{"compound": "Si(111)-(2×2) adatom and rest-atom structure, clean", "system": "etch step COF2(g) → COF (on 1 Si) + F (on 1 Si) (COF2 breaking its C-F bond), surface unit cell of 1.54 nm²", "method": "r2SCAN+rVV10", "remark": "not checked against measurements; a barrierless path may exist; a higher saddle may lie on the way; other bonds change too; the path starts from an adduct; the saddle covers only a later part of the step; the saddle covers only part of the step", "reverse barrier [eV]": 2.81}
{"compound": "AlN", "system": "point defect Na_Al, defect charge of -2", "method": "PBEsol (partly with r2SCAN force constants) + T-matrix", "remark": "not checked against measurements; the defect's scattering is probably a little low; a charged defect's resonance can depend on the cell's size", "lowest resonant phonon-scattering frequency (sharp or broad, from the scattering phase shifts) [THz]": 5.0}
{"compound": "(101) surface of α-cristobalite SiO₂ with 4.9 Q³ silanols/nm²", "system": "band of the O-H stretch of weakly hydrogen-bonded OH bonded to Hf and Si (mixed with the O-H stretch of hydrogen-bonded OH bonded to Si; one mode per cell) at the reacting site after the step O-HfCl3* + glycol → O-HfCl2(OCH2CH2OH)* + HCl (earlier: HfCl4 binds at O-H and loses Cl as HCl), 1.6 nm² supercell", "method": "rev-vdW-DF2", "remark": "the product may have lower forms", "mean length of the stretching bonds [Å]": 0.981}
{"compound": "vitreous As₂Se₃", "system": "reaction As-As + HCl → As-Cl + H-As of one molecule with one As-As bond, at one 2.52 Å bond picked as typical, with the attacked As bonded to 2 Se and 1 As, and the leaving As to 2 Se and 1 As at angles of 93° and 106° to the bond, at the transition state", "method": "r2SCAN+rVV10", "remark": "a learned potential made the glass; other bonds change too; the highest of 4 saddles", "distance from the attacked As to the leaving As [Å]": 2.50, "distance from the attacked As to the molecule's Cl [Å]": 2.90, "distance from the molecule's Cl to the transferred H [Å]": 2.73, "distance from the leaving As to the transferred H [Å]": 1.64}
{"compound": "a-InGaO (In:Ga = 1:2)", "system": "Ga atom (bonded to 4 O; to 5 O without the defect; 2.52 Å from the defect) at interstitial H (charge -1; as a hydroxyl; nearest metals Ga at 2.5 Å, Ga at 2.5 Å, Ga at 2.5 Å, Ga at 2.6 Å and In at 2.8 Å)", "method": "r2SCAN meta-GGA", "remark": "not checked against measurements; a learned potential made the glass; metals trap two of the electrons, and in HSE06 such forms are almost never as stable as charge +1; includes a lasting rearrangement of the glass; without the cell's charged background, about 0.2 eV higher per unit of positive charge; with the core hole its sign may differ", "initial-state Ga 1s binding-energy shift (relative to its element's mean in the defect-free film) [eV]": 0.80, "initial-state Ga 1s binding-energy shift (relative to the same atom without the defect) [eV]": 0.46}
{"compound": "monoclinic HfO₂", "space_group": "P2₁/c", "system": "(Si_Hf + V_O) complex, 3-fold Hf-coordinated O site, mean distance 2.08 Å, total magnetic moment 0 μB for q = 0 and 1 μB for q = -1", "method": "HISS", "remark": "such values missed their lab check", "relaxation energy (charge 0, from the geometry of charge -1) [eV]": 1.29, "relaxation energy (charge -1, from the geometry of charge 0) [eV]": 1.67}
{"compound": "product adduct in the gas-phase ligand-exchange reaction of InH₂(CH₃) with AlH₃ to give InH₃ and AlH₂(CH₃)", "system": "multiplicity = 1", "method": "PW6B95-D3(BJ)//ωB97X-D3(BJ)", "remark": "not checked against measurements", "enthalpy at 298 K relative to the separated reactants [kJ/mol]": -143.3}
{"compound": "extra Au atom in organosilicate glass (SiCOH), CH₂ bridge fraction 25%", "system": "net charge +1, mean of per-cell minimum-energy sites", "method": "r2SCAN meta-GGA", "remark": "the glass is a bond-switching model", "Bader charge of Au [e]": 0.34, "net spin moment [μB]": 0.0}
{"compound": "a-InGaZnO₄ obtained at a quenching rate of 3 K ps⁻¹", "system": "In atom (neighbours O at 2.13, 2.16, 2.18 and 2.19 Å; H at 1.78 Å; nearest metal Zn at 3.13 Å; 1.78 Å from the defect) at interstitial H (charge -1; as H on metal; nearest metals In at 1.8 Å, Zn at 2.5 Å, Ga at 2.9 Å, In at 3.1 Å and Ga at 3.1 Å)", "method": "LAK on r2SCAN geometries", "remark": "such values missed their lab check, which had only other elements; a learned potential made the glass; usually not the lowest form at this charge; includes a lasting rearrangement of the glass; the sign means little, as η is near 1", "quadrupole coupling C_Q of ¹¹⁵In [MHz]": 386, "field-gradient asymmetry η": 0.94}
{"compound": "cubic CoSi₂", "space_group": "Fm3̄m", "system": "free-standing [110] NW (diameter 1.94 nm), wire stoichiometry Co₃₀Si₅₉, 89 atoms in the 1D unit cell, temperature 300 K, axial current flow", "method": "PBEsol on rescaled r2SCAN geometries", "remark": "not checked against measurements", "ballistic conductance (Fermi level shifted by -0.2 eV) [G₀]": 26.8, "ballistic conductance (Fermi level shifted by -0.1 eV) [G₀]": 24.4, "ballistic conductance (Fermi level shifted by +0.1 eV) [G₀]": 23.2, "ballistic conductance (Fermi level shifted by +0.2 eV) [G₀]": 23.7}
{"compound": "stepped (0001) surface of 4H-SiC (bilayer step height), all other surface sites capped by H", "system": "reaction H(g) + SiH2Cl* → SiH2* + HCl(g) (abstraction by a radical) at a surface C atom at a step's edge, H on an adjacent C, 2.62 nm² surface cell", "method": "transition-state theory on HSE06-D3(BJ)//r2SCAN+rVV10", "remark": "r2SCAN+rVV10 missed its lab check on barriers", "log10 of the rate of crossing the barrier in s⁻¹ (from the gas at 1 Torr, per free site, 1100 °C)": 3.7, "log10 of the rate of crossing the barrier in s⁻¹ (from the gas at 1 Torr, per free site, 1350 °C)": 4.1, "log10 of the rate of crossing the barrier in s⁻¹ (from the gas at 1 Torr, per free site, 1600 °C)": 4.3}
{"compound": "gaseous SbCl3(NMe3)", "system": "name: trichloro(trimethylamine)antimony", "method": "binary-encounter-Bethe (BEB) theory on Hartree-Fock orbitals with an ωB97M-V threshold", "remark": "this method missed its lab check", "peak total electron-impact ionization cross section [Å²]": 23.3}
{"compound": "reaction Sc(N(CH3)2)3* → Sc(CH3NCH2)(N(CH3)2)2* + H* on Al/Sc-terminated Al3Sc(111) precovered with 6.9 CH3 per nm²", "system": "2.03 nm² surface supercell", "method": "r2SCAN+rVV10//rev-vdW-DF2", "remark": "the same calculation in rev-vdW-DF2 missed its lab check on clean surfaces' barriers; it binds differently on the clean surface", "energy of the transition state less that on the clean surface, both relative to the gas [eV]": 2.24}
{"compound": "reaction AlCpCl* → AlCl* + (Cp)* on Al-terminated Ni2Al3(10-11)", "method": "harmonic transition-state theory on rev-vdW-DF2", "remark": "this method missed its lab check on barriers; the saddle has no imaginary mode on a rigid slab", "log10 of the forward rate constant in s⁻¹ (200 °C)": 8.2, "log10 of the forward rate constant in s⁻¹ (300 °C)": 9.2, "log10 of the forward rate constant in s⁻¹ (400 °C)": 9.9, "log10 of the backward rate constant in s⁻¹ (300 °C, per site at unit coverages)": 3.2}
{"compound": "reaction CHCHCCHO* + O* → CHCHCCO* + OH* on the Rh(100) surface", "method": "rev-vdW-DF2", "remark": "not checked against measurements", "reaction energy (each species adsorbed separately) [eV]": 0.15}
{"compound": "H-covered Al₀.₅Ga₀.₅N(0001)", "system": "reaction H* + H* → H2(g) (recombinative desorption) at two neighbouring top atoms (Ga-H and Ga-H), three-quarter H coverage of the outermost atoms, 1.02 nm² cell", "method": "r2SCAN+rVV10", "remark": "one random arrangement of the alloy", "zero-point correction to the activation barrier [eV]": -0.09, "zero-point correction to the reaction energy (to the separated products) [eV]": -0.15}